When the (001) facet of LaNiBN in No. 129 (7.5 Å thick layer) is calculated with RPBE, the density of states within about 0.2 eV of the Fermi level is 0.624 states/eV per atom. When the (11-20) facet of Si₂CGe in No. 160 (6.9 Å thick layer) is calculated with WC, the density of states within about 0.2 eV of the Fermi level is 0.290 states/eV per atom. We ran optB88-vdW on NbSiC₂ in No. 156 and found that its density of states within about 0.2 eV of the Fermi level is 0.253 states/eV per atom. When a film with its surfaces parallel to the (10-10) planes of MnZnTe₂ (thickness ≈ 11 Å, S substituted for the outermost Te) is calculated with PBE, the density of states within about 0.2 eV of the Fermi level is 0.475 states/eV per atom and the spin polarisation near the Fermi level is 21.55 %.